## Bi1 Sc1 Zr2 (010) surface in Cmcm
RPBE results
RPBE ΔE_ads(*O): -1.59 eV

## Be1 O4 Zn3 (102) surface in I-42m
r2SCAN+rVV10 results
ionization potential: 6.37 eV

## potassium bisulfide in P2₁/m
r2SCAN+rVV10 results
rigidity modulus: 8 GPa
Young's modulus (Y): 21 GPa

## Cu2 Ta3 (001) surface in I4/mmm
RPBE results
RPBE ΔE_ads(*H): -0.44 eV

## LaIr5Si2 in Immm
r²SCAN results
elongation of the equilibrium morphology: 1.01
flatness of the Wulff construction: 1.048
percentage of total facet area from the dominant form in the equilibrium morphology: 36 %
weighted surface energy γ̄ (Wulff shape): 1.93 J m⁻²
5 nm particle formation energy: -0.487 eV per atom
particle sphericity from the Wulff construction: 0.95

## Ca1 O7 V3 in Pnma
r2SCAN+U results
E_f(V_O) at the surface: 4.83 eV

## Bi2 Ca1 La2 in I4/mmm
r²SCAN results
average energy of a set of vacancies: 0.92 eV

## C1 La8 O26 Si5 Sr2 in P1
r²SCAN results
theoretical density: 5.30 g/cm³
formation energy with respect to competing phases: 26 meV per atom
atomisation energy per atom: 6.76 eV per atom